First-principles data

When BaLa2Te3 (space group Immm, orthorhombic) is calculated with r2SCAN+rVV10, the centroid of the occupied Te 5s PDOS (EF = 0) is -12.00 eV, the Te 5p orbital occupancy per atom is 4.7 and the centroid of the occupied Te 5p PDOS (EF = 0) is -3.76 eV.
We ran r2SCAN+rVV10 on La6PSe5 (space group C2/m, monoclinic) and found that its centroid of the occupied Se 4p PDOS (EF = 0) is -4.37 eV.
We ran r2SCAN+rVV10 on BaSnP (space group P4/nmm, tetragonal) and found that its centroid of the occupied P 3p PDOS (EF = 0) is -1.85 eV.
When ZnGaBi (space group F-43m, cubic) is calculated with r²SCAN, the centroid of the occupied Bi 6s PDOS (EF = 0) is -10.96 eV, the Bi 6p orbital occupancy per atom is 3.5 and the centroid of the occupied Bi 6p PDOS (EF = 0) is -3.02 eV.
When InTi3Te6 (space group P21/m) is calculated with r2SCAN+rVV10, the centroid of the occupied Te 5s PDOS (EF = 0) is -11.41 eV, the Te 5p orbital occupancy per atom is 4.4 and the centroid of the occupied Te 5p PDOS (EF = 0) is -3.03 eV.
We ran r2SCAN+rVV10 on GdTe2 (gadolinium ditelluride) (space group P4/nmm, tetragonal) and found that its centroid of the occupied Te 5p PDOS (EF = 0) is -3.31 eV.
When InTe (indium(II) telluride) (space group P4/m, tetragonal) is calculated with r2SCAN+rVV10, the centroid of the occupied Te 5p PDOS (EF = 0) is -3.17 eV.
When CuSnVS4 (space group Imma) is calculated with r²SCAN, the centroid of the occupied V 3d PDOS (EF = 0) is -1.93 eV, the S 3p orbital occupancy per atom is 4.7 and the centroid of the occupied S 3p PDOS (EF = 0) is -3.48 eV.
We ran r²SCAN on Y2FeNi3P4 (space group P-4m2, tetragonal) and found that its centroid of the occupied P 3p PDOS (EF = 0) is -4.91 eV.
When Ag7BiSe6 (space group R3, rhombohedral) is calculated with r²SCAN, the centroid of the occupied Se 4p PDOS (EF = 0) is -2.61 eV.
We ran r2SCAN+rVV10 on LaCoIn2Te (space group P4/mmm, tetragonal) and found that its centroid of the occupied Te 5p PDOS (EF = 0) is -2.55 eV.
We ran r²SCAN on Na3CeMn2Se6 (space group C2/m, monoclinic) and found that its centroid of the occupied Se 4p PDOS (EF = 0) is -2.45 eV.